Calculated properties

Q: What does PBEsol on HSE06 geometries give for Ni at a substitutional site (Ni_Si) in Si (charge -1, spin 1/2, about Cs symmetry, nucleus: Si with 4 Si at 2.35 to 2.36 Å, 3.85 Å from the atom with the most spin, mean of 2 alike) (remark: not the lowest state that a search found; the ground state is unsure)?
A: The atomic spin population (Voronoi partitioning) is 0.037 electrons.